Computed values

We ran PBEsol on ordered K0.5Li0.5Bi in No. 123 and found that its square-wire resistivity ρ (w = 8 nm, T = 300 K) is 23.9 μΩ·cm.